Calculated properties

We ran rev-vdW-DF2 on a bilayer of α-In2Se3-type In2S3 (fourfold side down) on α-In2Se3-type In2S3 (fourfold side up) midway between AcBbA BcCaB and AcBbA CaAbC stacking (site order bottom to top, uppercase = anion, E_ext = D/ε0 along +z (up), fixed ions) (remark: not checked against measurements) and found that its energy relative to AcBbA BcCaB stacking at 2 V/nm is 20.21 meV per unit cell.